Calculated properties

| Compound | Space group | Method | Remark | Result |
|---|---|---|---|---|
| Al2O4Ra | P6322, #182 | r2SCAN+rVV10 | - | magnetic moment 0.0 μ_B/atom |
| MnScSi | Pnma, #62 | DFT-r2SCAN | - | formation energy per atom -0.7 eV/atom |
| columbite-type cadmium metatantalate(1 1 1) surface | - | r2SCAN+rVV10 | perhaps lowered by a distortion | specific surface energy 1.3 J m⁻² |
| Sc3Se3S | I4132 | DFT-r2SCAN | - | calculated electronic band gap 0.0 eV |
| Mo5V2W5 | C2/m, #12 | DFT-r2SCAN | - | formation energy per atom -0.1 eV/atom |
| Mg8PPd40Sb7 | I4/mmm, #139 | DFT-r2SCAN | - | magnetic moment 0.0 μ_B/atom |
| platinum | - | DFT-r2SCAN | - | formation energy per atom 0.0 eV/atom |
| ZnGaPS | R3m | DFT-r2SCAN | - | lowest E_f (antisite pair) 0.72 eV |